DFT-LDA gives Hf2MoAg (Fm-3m) a V/N of 17.7 A^3/atom.
SCAN+rVV10 predicts that MgCu4Sn (F-43m) has a V/N of 13.9 A^3/atom.
r2SCAN meta-GGA predicts that CuAuSn (R-3m) (same cell size and shape as CuInSn) has a c-axis resistivity–mean free path product of 14.13 10⁻¹⁶ Ω m².
PET-OMat-S (machine-learned potential) predicts that Rb2HfBr4I2 (C2/m) (uniaxial strain ∥ [010]: +2.4%) has an E_strained − E_unstrained of 0.723 meV/atom and a uniaxial stress σ (positive in tension) of 0.220 GPa.
r2SCAN meta-GGA gives ordered PbSe0.5Te0.5 (P4/nmm) a wavenumber of the lowest-lying optical phonon at the Brillouin zone centre (negative if imaginary) of -43.62 cm^-1.
r2SCAN meta-GGA predicts that Rb3AuI4 (Cmmm) has a hole eff. mass (directional harmonic avg.) of 1.319 m_e.
PBEsol+D4 predicts that ordered Cs0.5Rb0.5AgS (P4mm) (remark: doubtful) has a static k value of 13.5.
PBE0 predicts that ordered HgSe0.5S0.25Te0.25 (Pm) has a V/N of 29.9 A^3/atom.
r2SCAN meta-GGA predicts that ZnC4H4O4 (C2) (remark: doubtful: two programs disagree under PBEsol) has a cell parameter along the b axis of 6.128 Å.
HSE06 hybrid DFT gives CuNi2Co3 (P4/mmm) a net magnetization of 1.25 Bohr magnetons per atom.
r2SCAN+rVV10 gives Sc3C2 (P-3m1) a V/N of 16.5 A^3/atom.
DFT (PBEsol) gives WV3C4 (Pmm2) (same cell size and shape as WMo3C4) (remark: doubtful) an electron-phonon coupling strength λ of 1.503 and an electronic mean free path ℓ at 300 K of 0.844 nm.